Computed values

With r2SCAN+rVV10, we obtain for SrSnS3 [P6_3mc, no. 186] a formation energy per atom of -1.17 eV atom⁻¹.
Calculations on CoCu2Sn [P4mm, no. 99] with DFT-PBE yield a net spin moment of 0.25 μ_B/atom.
With DFT-PBE, we obtain for Hf9W4Fe [P6_3/mmc, no. 194] a largest local spin magnetic moment μ_spin of 0.000 μB.
In experiments on HgS (P3221), the C44 is 21.4 GPa (cinnabar, single crystal). With r2SCAN+rVV10, we obtain for cinnabar (HgS) an elastic stiffness coefficient c44 of 19.01 GPa and a polycrystalline Poisson's ratio ν (Hill average) of 0.259.
Calculations on BaHgGeSe4 [Ama2, no. 40] (applied [001]–[010] shear of +1.8%) with DFT-PBE yield a directionally averaged hole effective mass (harmonic mean) of 0.807 m₀, a strain-induced change in total energy of 0.558 meV/atom and a shear stress τ of 0.321 GPa.
With DFT-PBE, we obtain for CoNiRh4S8 [F-43m] a volume of 16.3 Å^3/atom.
With DFT-PBEsol, we obtain for AgAlO2 [P6_3/mmc, no. 194] ((0001)-plane biaxial strain: +1.5%, cell clamped out of plane) a low-frequency dielectric constant of 10.6.
With DFT-r2SCAN, we obtain for TiZn2 [P6_3/mmc, no. 194] an electronic density of states near the Fermi level (within about 0.4 eV) of 0.441 states/eV per atom, a spin polarization near the Fermi level of -4.95 % and a largest local spin magnetic moment μ_spin of 1.119 μB.
When unstrained NiMn (L1_0, P4/mmm) is measured, the band gap is 0 eV (a metal, no gap). Calculations on CsCl-type NiMn (-1.5% axial strain in the [111] direction) with DFT-PBEsol yield a calculated electronic band gap of 0.00 eV.
In the lab, Ga0.75Al0.25As (alloy, F-43m) shows a band gap of 1.81 eV (film, 300 K, direct, reflectivity). With HSE06@PBE, we obtain for Ga3AlAs4 [P-4m2] a calculated electronic band gap of 1.23 eV.
With DFT-PBE, we obtain for ZrMn4Al8 [I4/mmm] a ρ of 4.723 g cm⁻³, an average distance from each atom to its closest neighbor of 2.559 Å, a cell parameter a of 8.694 Å, a c lattice constant of 4.901 Å and a mean bond length between the Zr site and its 20 nearest neighbours of 3.145 Å.
Calculations on 1T-TiSe2 with DFT (LDA) yield an electronic density of states near the Fermi level (within about 0.2 eV) of 0.327 states/eV per atom and a Fermi-surface average of vF of 4.258 10⁵ m/s.
With DFT-r2SCAN, we obtain for Sr2HfSnO6 [I4/m, no. 87] a calculated electronic band gap of 5.02 eV.
Calculations on sillimanite (Al2SiO5) [Pnma] (+1.6% biaxial strain in the (100) plane) with DFT-r2SCAN yield a distance from aluminum to the furthest atom in its first coordination sphere of 1.945 Å and a strain perpendicular to the (100) plane of -1.606 %.
With PET-MAD-S 1.6 (machine-learned potential), we obtain for Na2InScF6 [Fm-3m, no. 225] (remark: without LO-TO splitting) an ω_max(Γ) of 514 1/cm.
Calculations on Ge2HfTiO6 [I4mm] (at 6 GPa) with DFT-PBE yield a volume of 12.5 Å^3/atom.